[r²SCAN] Ti2Ni3 (Cmcm), (001) surface, 4.3 Å film: work function = 4.24 eV
[HSE] Ba8Ca (I4/mmm), (100) surface, 19.1 Å film: work function = 2.33 eV
[r2SCAN+SOC] La4RuIr (Cmmm), (100) surface, 18.8 Å film: work function = 2.62 eV
[r2SCAN+D3(BJ)] Pt4CuSn(100) surface (C2/m), t_film = 8.8 Å: work function = 5.11 eV